Calculated properties

compound  system  functional  remark  mean length of the bonds involved in the stretch [Å]  Cartesian interatomic force constant along the bond [eV/Å²]
OH-terminated α-cristobalite SiO₂(101) with 4.9 single Si-OH groups per nm²  band of the antisymmetric C-H stretch of CH3 bonded to two Al (the lower in wavenumber of 2 such; one mode per cell) at the reacting site after the step O-SiMe3* + Al2Me6 → O-Al2Me5* + SiMe4 (earlier: SiMe3(NMe2) binds at O-H and loses NMe2 as HNMe2), 1.6 nm² per periodic cell  r2SCAN+rVV10  the product may have lower forms  1.096  29.9